Simulation summary

tetragonal BeTa2(101) (I4/mcm, no. 140), film 3.8 angstroms in thickness by PBEsol → mean nearest-neighbour (NN) spacing 2.417 Å, film thickness t from the outermost nuclear positions 2.132 Å, minimum atomic pair distance r_min 2.272 Å
tetragonal IrO2(100) (P4_2/mnm, no. 136), film 11.2 angstroms in thickness by PBEsol → mean nearest-neighbour (NN) spacing 1.952 Å, film thickness t from the outermost nuclear positions 10.88 Å, minimum atomic pair distance r_min 1.940 Å
rhombohedral LiOsO3(11-20) (R-3c, no. 167), film 7.6 angstroms in thickness by PBEsol → mean nearest-neighbour (NN) spacing 1.861 Å, film thickness t from the outermost nuclear positions 7.573 Å, minimum atomic pair distance r_min 1.751 Å
GaAl4As5 (Cm), (010) surface, 6.0 Å film by r2SCAN → mean nearest-neighbour (NN) spacing 2.436 Å, film thickness t from the outermost nuclear positions 4.475 Å, minimum atomic pair distance r_min 2.417 Å
Si2GeC (Cm), (010) surface, 3.4 Å film by PBEsol → mean nearest-neighbour (NN) spacing 1.938 Å, film thickness t from the outermost nuclear positions 3.529 Å, minimum atomic pair distance r_min 1.801 Å
LiNbO3-type LiTaO3(11-20), film 10.3 angstroms in thickness by PBEsol → mean nearest-neighbour (NN) spacing 1.896 Å, film thickness t from the outermost nuclear positions 9.688 Å, minimum atomic pair distance r_min 1.795 Å
orthorhombic PtNiAl2(110) (Pmmm, no. 47), film 10.6 angstroms in thickness by PBE → mean nearest-neighbour (NN) spacing 2.516 Å, film thickness t from the outermost nuclear positions 8.623 Å, minimum atomic pair distance r_min 2.418 Å
rhombohedral PbBrI (R3m, no. 160), sheet, 2 layers thick by rev-vdW-DF2 → mean nearest-neighbour (NN) spacing 3.124 Å, geometric thickness (center to center of the outermost atoms) 10.31 Å, mean interlayer spacing ⟨d⟩ 6.740 Å
TiSnO4, (010) film, about 10 Å thick ({110} on the underlying tetragonal axes), with Se for the outermost O by PBE → mean nearest-neighbour (NN) spacing 2.067 Å, geometric thickness (center to center of the outermost atoms) 10.92 Å, nearest-neighbour distance from a substitution site to the rest of the slab 2.546 Å
monoclinic B2NAs(010) (C2/m, no. 12), film 5.3 angstroms in thickness by PBEsol → mean nearest-neighbour (NN) spacing 1.570 Å, film thickness t from the outermost nuclear positions 4.419 Å, minimum atomic pair distance r_min 1.360 Å
tetragonal BaZn2Ga2(100) (P4/nmm, no. 129), film 9.0 angstroms in thickness by PBE → mean nearest-neighbour (NN) spacing 2.796 Å, film thickness t from the outermost nuclear positions 6.971 Å, minimum atomic pair distance r_min 2.587 Å
hcp Cd(0001) (P6_3/mmc, no. 194), film 13.2 angstroms in thickness by PBEsol → mean nearest-neighbour (NN) spacing 2.992 Å, film thickness t from the outermost nuclear positions 10.62 Å, minimum atomic pair distance r_min 2.992 Å
monoclinic HfTi2(100) (C2/m, no. 12), film 10.6 angstroms in thickness by PBE → mean nearest-neighbour (NN) spacing 2.848 Å, film thickness t from the outermost nuclear positions 9.805 Å, minimum atomic pair distance r_min 2.811 Å
trigonal Pb3S2Se(11-20) (P-3m1, no. 164), film 4.2 angstroms in thickness by LDA → mean nearest-neighbour (NN) spacing 2.687 Å, film thickness t from the outermost nuclear positions 2.106 Å, minimum atomic pair distance r_min 2.666 Å
orthorhombic ordered W0.5Mo0.5O3 (Pmn2_1, no. 31), sheet, 2 layers thick by r2SCAN+rVV10 → mean nearest-neighbour (NN) spacing 1.776 Å, geometric thickness (center to center of the outermost atoms) 13.26 Å, mean interlayer spacing ⟨d⟩ 6.977 Å
hexagonal LaCu2(11-20) (P6/mmm, no. 191), film 10.7 angstroms in thickness by PBEsol → mean nearest-neighbour (NN) spacing 2.634 Å, film thickness t from the outermost nuclear positions 8.437 Å, minimum atomic pair distance r_min 2.421 Å
orthorhombic ordered In0.5Al0.5N(010) (Pmc2_1, no. 26), film 5.8 angstroms in thickness by PBEsol → mean nearest-neighbour (NN) spacing 1.918 Å, film thickness t from the outermost nuclear positions 3.618 Å, minimum atomic pair distance r_min 1.867 Å
orthorhombic CuSn4(110) (Ccce, no. 68), film 8.3 angstroms in thickness by PBEsol → mean nearest-neighbour (NN) spacing 2.653 Å, film thickness t from the outermost nuclear positions 7.118 Å, minimum atomic pair distance r_min 2.627 Å
orthorhombic ordered Sc0.5Ga0.5N(100) (Pmn2_1, no. 31), film 6.7 angstroms in thickness by PBEsol → mean nearest-neighbour (NN) spacing 1.922 Å, film thickness t from the outermost nuclear positions 5.219 Å, minimum atomic pair distance r_min 1.858 Å
orthorhombic ordered Zr1.5Ti0.5N(010) (Amm2, no. 38), film 7.7 angstroms in thickness by PBE → mean nearest-neighbour (NN) spacing 2.171 Å, film thickness t from the outermost nuclear positions 6.615 Å, minimum atomic pair distance r_min 2.106 Å
WSiC2 (R3m), (11-20) surface, 9.3 Å film by PBEsol → mean nearest-neighbour (NN) spacing 1.894 Å, film thickness t from the outermost nuclear positions 8.026 Å, minimum atomic pair distance r_min 1.799 Å
monoclinic RuCoGeSi(001) (P2_1, no. 4), film 14.1 angstroms in thickness by PBEsol → mean nearest-neighbour (NN) spacing 2.346 Å, film thickness t from the outermost nuclear positions 13.23 Å, minimum atomic pair distance r_min 2.256 Å
trigonal Hf2ZrC3(10-10) (P-3m1, no. 164), film 5.7 angstroms in thickness by PBEsol → mean nearest-neighbour (NN) spacing 2.132 Å, film thickness t from the outermost nuclear positions 4.333 Å, minimum atomic pair distance r_min 2.122 Å
monoclinic ordered Zr0.5Ti0.5O2(110) (C2/m, no. 12), film 7.4 angstroms in thickness by r2SCAN → mean nearest-neighbour (NN) spacing 1.868 Å, film thickness t from the outermost nuclear positions 6.511 Å, minimum atomic pair distance r_min 1.745 Å
rhombohedral CdPSe3 (R-3, no. 148), sheet, 1L by rev-vdW-DF2 → mean nearest-neighbour (NN) spacing 2.340 Å, geometric thickness (center to center of the outermost atoms) 3.584 Å, lattice parameter a 6.556 Å
hexagonal NiSb(10-10), film 13.8 angstroms in thickness by PBE → mean nearest-neighbour (NN) spacing 2.568 Å, film thickness t from the outermost nuclear positions 12.36 Å, minimum atomic pair distance r_min 2.520 Å
trigonal HgZnBiBr(11-20) (P3m1, no. 156), film 4.7 angstroms in thickness by PBE → mean nearest-neighbour (NN) spacing 2.674 Å, film thickness t from the outermost nuclear positions 3.392 Å, minimum atomic pair distance r_min 2.655 Å
pyrite-type SnO2(001), film 10.2 angstroms in thickness by PBEsol → mean nearest-neighbour (NN) spacing 2.033 Å, film thickness t from the outermost nuclear positions 9.397 Å, minimum atomic pair distance r_min 1.973 Å
2H-WSSe, sheet, 2 layers thick by r2SCAN+D3(BJ) → mean nearest-neighbour (NN) spacing 2.451 Å, geometric thickness (center to center of the outermost atoms) 9.620 Å, mean interlayer spacing ⟨d⟩ 6.392 Å
orthorhombic Zn5S2Se2Te(100) (Imm2, no. 44), film 4.0 angstroms in thickness by r2SCAN → mean nearest-neighbour (NN) spacing 2.328 Å, film thickness t from the outermost nuclear positions 3.744 Å, minimum atomic pair distance r_min 2.238 Å
zinc-blende MgSe(110), film 4.2 angstroms in thickness by PBEsol → mean nearest-neighbour (NN) spacing 2.497 Å, film thickness t from the outermost nuclear positions 2.425 Å, minimum atomic pair distance r_min 2.497 Å
monoclinic InAlGa2S6(010) (Cm, no. 8), film 3.7 angstroms in thickness by PBEsol → mean nearest-neighbour (NN) spacing 2.256 Å, film thickness t from the outermost nuclear positions 3.734 Å, minimum atomic pair distance r_min 2.208 Å